When free carriers (electrons) in magnesium aluminum oxide MgAl10O16 (R3m) is calculated with HSE06 + spin-orbit coupling, the Seebeck coefficient at 600 K and a carrier concentration of 1e+18 cm⁻³ is -465 μV/K, the Seebeck coefficient at 600 K and a carrier concentration of 1e+19 cm⁻³ is -270 μV/K and the Seebeck coefficient at 600 K and a carrier concentration of 1e+20 cm⁻³ is -104 μV/K.
When valence-band holes in yttrium scandium sulfide Y3ScS6 (P21/m) is calculated with r2SCAN + spin-orbit coupling, the Seebeck coefficient at 600 K and a carrier concentration of 1e+18 cm⁻³ is 572 μV/K, the Seebeck coefficient at 600 K and a carrier concentration of 1e+19 cm⁻³ is 375 μV/K, the Seebeck coefficient at 600 K and a carrier concentration of 1e+20 cm⁻³ is 182 μV/K and the Seebeck coefficient at 600 K and a carrier concentration of 1e+21 cm⁻³ is 28 μV/K.
When valence-band holes in beryllium tin antimonide BeSnSb2 (I-42d) is calculated with r2SCAN + spin-orbit coupling (remark: The undoped crystal's own electrons and holes change the coefficient by 10 μV/K or more up to 10¹⁹ per cm³ at 300 K, up to 10¹⁹ at 600 K and up to 10²⁰ at 900 K, and the second set's often at heavier doping and lower temperature too. Those values hang on the gap, and on giving electrons and holes the same relaxation time. r2SCAN usually makes a gap too narrow. HSE06 gives these bands a gap of 0.37 eV), the Seebeck coefficient at 600 K and a carrier concentration of 1e+18 cm⁻³ is 16 μV/K, the Seebeck coefficient at 600 K and a carrier concentration of 1e+19 cm⁻³ is 101 μV/K and the Seebeck coefficient at 600 K and a carrier concentration of 1e+20 cm⁻³ is 123 μV/K.
When valence-band holes in sodium cadmium vanadium oxide NaCdVO4 (Cmcm) is calculated with HSE06 + spin-orbit coupling, the Seebeck coefficient at 600 K and a carrier concentration of 1e+18 cm⁻³ is 703 μV/K, the Seebeck coefficient at 600 K and a carrier concentration of 1e+19 cm⁻³ is 506 μV/K, the Seebeck coefficient at 600 K and a carrier concentration of 1e+20 cm⁻³ is 316 μV/K and the Seebeck coefficient at 600 K and a carrier concentration of 1e+21 cm⁻³ is 169 μV/K.
When free carriers (electrons) in ZnC8O4F4·4H2O (P-1) is calculated with HSE06 + spin-orbit coupling (remark: The electrons are so heavy that they may hop rather than move in bands, which the calculation assumes), the Seebeck coefficient at 600 K and a carrier concentration of 1e+18 cm⁻³ is -731 μV/K, the Seebeck coefficient at 600 K and a carrier concentration of 1e+19 cm⁻³ is -533 μV/K, the Seebeck coefficient at 600 K and a carrier concentration of 1e+20 cm⁻³ is -334 μV/K and the Seebeck coefficient at 600 K and a carrier concentration of 1e+21 cm⁻³ is -130 μV/K.
When valence-band holes in bismuth sulfide Bi2S3 (R-3c) is calculated with r2SCAN + spin-orbit coupling (remark: The undoped crystal's own electrons and holes change the coefficient by 10 μV/K or more up to 10¹⁸ per cm³ at 600 K and up to 10¹⁹ at 900 K, and the second set's often at heavier doping and lower temperature too. Those values hang on the gap, and on giving electrons and holes the same relaxation time. r2SCAN usually makes a gap too narrow. HSE06 gives these bands a gap of 0.86 eV), the Seebeck coefficient at 600 K and a carrier concentration of 1e+18 cm⁻³ is 486 μV/K, the Seebeck coefficient at 600 K and a carrier concentration of 1e+19 cm⁻³ is 304 μV/K, the Seebeck coefficient at 600 K and a carrier concentration of 1e+20 cm⁻³ is 123 μV/K and the Seebeck coefficient at 600 K and a carrier concentration of 1e+21 cm⁻³ is 46 μV/K.
We ran HSE06 + spin-orbit coupling on free carriers (electrons) in rhombohedral BiI3 and found that its Seebeck coefficient at 600 K and a carrier concentration of 1e+18 cm⁻³ is -604 μV/K, its Seebeck coefficient at 600 K and a carrier concentration of 1e+19 cm⁻³ is -406 μV/K, its Seebeck coefficient at 600 K and a carrier concentration of 1e+20 cm⁻³ is -214 μV/K and its Seebeck coefficient at 600 K and a carrier concentration of 1e+21 cm⁻³ is -54 μV/K.
We ran HSE06 + spin-orbit coupling on free carriers (electrons) in Cd(OH)Cl (P63mc) and found that its Seebeck coefficient at 600 K and a carrier concentration of 1e+18 cm⁻³ is -440 μV/K, its Seebeck coefficient at 600 K and a carrier concentration of 1e+19 cm⁻³ is -247 μV/K and its Seebeck coefficient at 600 K and a carrier concentration of 1e+20 cm⁻³ is -88 μV/K.
When valence-band holes in tantalum boride TaB (Cmcm) is calculated with r2SCAN + spin-orbit coupling (remark: The undoped crystal's own electrons and holes change the coefficient by 10 μV/K or more up to 10²¹ per cm³ at 300 K, up to 10²¹ at 600 K and up to 10²¹ at 900 K, and the second set's often at heavier doping and lower temperature too. Those values, of which some even have their sign reversed, hang on the overlap, and on giving electrons and holes the same relaxation time. r2SCAN can close a real gap. HSE06 gives these bands no gap), the Seebeck coefficient at 600 K and a carrier concentration of 1e+18 cm⁻³ is -25 μV/K, the Seebeck coefficient at 600 K and a carrier concentration of 1e+19 cm⁻³ is -25 μV/K, the Seebeck coefficient at 600 K and a carrier concentration of 1e+20 cm⁻³ is -25 μV/K and the Seebeck coefficient at 600 K and a carrier concentration of 1e+21 cm⁻³ is -26 μV/K.
When free carriers (electrons) in AgBi2CuO2Se2 (P-4m2) is calculated with r2SCAN + spin-orbit coupling (remark: The undoped crystal's own electrons and holes change the coefficient by 10 μV/K or more up to 10¹⁸ per cm³ at 600 K and up to 10¹⁹ at 900 K, and the second set's often at heavier doping and lower temperature too. Those values hang on the gap, and on giving electrons and holes the same relaxation time. r2SCAN usually makes a gap too narrow. HSE06 gives these bands a gap of 0.83 eV), the Seebeck coefficient at 600 K and a carrier concentration of 1e+18 cm⁻³ is -249 μV/K, the Seebeck coefficient at 600 K and a carrier concentration of 1e+19 cm⁻³ is -240 μV/K and the Seebeck coefficient at 600 K and a carrier concentration of 1e+20 cm⁻³ is -110 μV/K.
When holes in CsBr3 (Pnma) is calculated with r2SCAN + spin-orbit coupling, the Seebeck coefficient at 600 K and a carrier concentration of 1e+18 cm⁻³ is 754 μV/K, the Seebeck coefficient at 600 K and a carrier concentration of 1e+19 cm⁻³ is 555 μV/K, the Seebeck coefficient at 600 K and a carrier concentration of 1e+20 cm⁻³ is 356 μV/K and the Seebeck coefficient at 600 K and a carrier concentration of 1e+21 cm⁻³ is 153 μV/K.
We ran r2SCAN + spin-orbit coupling on free carriers (electrons) in C6H18O8P2Zn (C2/c) and found that its Seebeck coefficient at 600 K and a carrier concentration of 1e+18 cm⁻³ is -624 μV/K, its Seebeck coefficient at 600 K and a carrier concentration of 1e+19 cm⁻³ is -426 μV/K, its Seebeck coefficient at 600 K and a carrier concentration of 1e+20 cm⁻³ is -229 μV/K and its Seebeck coefficient at 600 K and a carrier concentration of 1e+21 cm⁻³ is -48 μV/K.